DFT results

evGW0@r2SCAN run on SrCaNCl (space group P63mc) finished: calculated band gap = 3.8 eV
HSE03 run on NaGaSe2 (space group R-3m) finished: calculated band gap = 1.1 eV
LDA run on In3GaN4 (space group P-4m2) finished: calculated band gap = 0.0 eV
M06-HF run on InGa2AlP4 (space group P-4m2) finished: calculated band gap = 6.0 eV